First-principles data

At the r2SCAN with HSE06 band edges level, Zr-site Ir (Ir_Zr) in t-O₂Zr (remark: a further charge may be stable) shows a highest stable charge of 5 e. According to r2SCAN+rVV10 with HSE06 band edges + a hydrogenic model with r2SCAN's band mass, Gd on Ge's site in Ge4SeS3 (space group P-1) (an ordered alloy, on the 2i site with 3 S neighbours at a mean 2.44 Å) (remark: this method missed its lab check; 4f levels left out) has a transition level above valence band (+1/0) of 1.59 eV and a transition level below conduction band (+1/0) of 0.03 eV. According to detailed balance with unit sticking on RPBE//rev-vdW-DF2, CH₃CH(CH₃)NH₂* on Al/Cu-terminated θ-CuAl₂(101) (remark: the same calculation in rev-vdW-DF2 missed its lab check on binding energies) has a log10 of the desorption rate constant in s⁻¹ (200 °C) of 12.4, a log10 of the desorption rate constant in s⁻¹ (300 °C) of 13.1 and a log10 of the desorption rate constant in s⁻¹ (400 °C) of 13.6. At the r2SCAN on HSE06 geometries level, an As–Mg defect pair (As_N–Mg_Ga) in GaN (gallium nitride) (charge 0, spin 1/2, about C3v symmetry, nucleus: Ga with 4 N at 1.91 to 1.96 Å, 3.7 Å from the atom with the most spin, mean of 6 alike) shows a quadrupole coupling eQVzz/h of ⁶⁹Ga of -11.4 MHz and a net spin on the atom (in its Voronoi cell) of -0.001 electrons. At the optB88-vdW//rev-vdW-DF2 level, SiH₂I₂* → SiHI₂* + H* on Si-precovered Co/Si-terminated CoSi(100) (13.7 Si/nm²) (cell cross-section 1.17 nm^2) (remark: not checked against measurements) shows a reaction energy (each species adsorbed separately) of -1.07 eV. According to r2SCAN meta-GGA, N on O's site next to a vacancy of Zn in InGaZnO4 (space group P2/m) (with its cations ordered, on the O site with 2 Ga + 2 Zn neighbours at a mean 2.03 Å, net spin 0 μB at charge -1 and 1 μB at charge -2, in a metastable form at charge -1) (remark: one charge is never the lowest (negative U); a lower electronic state was found; such values missed their lab check) has a relaxation energy (charge -1, from the geometry of charge -2) of 0.45 eV, a Huang Rhys factor (charge -1, from the geometry of charge -2) of 11, an effective phonon energy (charge -1, along the -1/-2 configuration coordinate) of 27 meV, a relaxation energy (charge -2, from the geometry of charge -1) of 0.53 eV, a Huang Rhys factor (charge -2, from the geometry of charge -1) of 13 and an effective phonon energy (charge -2, along the -1/-2 configuration coordinate) of 30 meV. According to B2GP-PLYP-D3(BJ)//ωB97X-D3(BJ), the gas-phase ion-pair formation e⁻ + HfCl2(NMe2)2 → HfCl2(NMe2)⁻ + NMe2⁺ (rearranged) + e⁻ (remark: not checked against measurements) has a thermochemical threshold energy at 0 K of 9.14 eV. According to optB88-vdW//rev-vdW-DF2, MoO2(acac)2 adsorbed on Mo(110) precovered with 14.3 Zn per nm² (1.75 nm² cell, acac: acetylacetonate) (remark: the same calculation in rev-vdW-DF2 missed its lab check on clean surfaces; an adsorbed state may be short-lived; it binds differently on the clean surface) has a change in adsorption energy from the clean surface (positive if weaker) of 4.00 eV. According to r2SCAN molecular dynamics, a knocked-on selenium atom in WSe₂ (tungsten selenide) (2H polytype, 3 W bonds, 150-atom cell, 0 K, lattice relaxed with r2SCAN+rVV10, recoil direction [0.7 0.3 -1 0.48], 31° from a bond, straight path passing 0.9 Å from the Se atom 4.6 Å ahead, single trajectory, initial kinetic energy 67.5 eV) has a distance of the struck atom from its site (at 61.02 fs) of 4.40 Å, a distance of the struck atom from its site (at 93.95 fs) of 5.52 Å, a distance of the struck atom from its site (at 140.2 fs) of 5.96 Å, a distance of the struck atom from its site (at 206.88 fs) of 4.61 Å, a distance of the struck atom from its site (at 308.22 fs) of 4.21 Å and a distance of the struck atom from its site (at 463.01 fs) of 4.57 Å. According to RPBE//rev-vdW-DF2, the reaction SiI* → I* + Si* on Si-terminated HfSi(210) (axes b < c < a) has an activation barrier from the adsorbed reactant of 0.10 eV. At the r2SCAN meta-GGA level, an O atom (bonded to 2 Ga and 1 Zn; 3.43 Å from the defect) at an O vacancy with two H 3.4 and 5.8 Å away (charge +2; as one H on metal and a hydroxyl; the missing O was bonded to 2 Ga and 1 Zn; the metals nearest to the vacant site are Ga at 1.7 Å, Ga at 2.0 Å, Zn at 2.2 Å, Ga at 3.3 Å and Zn at 3.4 Å) in amorphous Ga-Zn oxide (Ga:Zn = 2:1) (remark: not checked against measurements; a learned potential made the glass; includes a lasting rearrangement of the glass; without the cell's charged background, about 0.2 eV higher per unit of positive charge; with the core hole its sign may differ) shows an initial-state O 1s binding-energy shift (relative to its element's mean in the defect-free film) of 0.28 eV and an initial-state O 1s binding-energy shift (relative to the same atom without the defect) of 0.01 eV. According to r2SCAN+rVV10, ZrCl₄ on clean Cu(110) (coverage 0.93 × 10¹⁴ cm⁻², molecular state) has a shortest bond from adsorbate Zr to surface Cu of 2.76 Å, a shortest bond from adsorbate Cl to surface Cu of 2.31 Å and a largest change in Zr-Cl bond length on adsorption of 0.181 Å.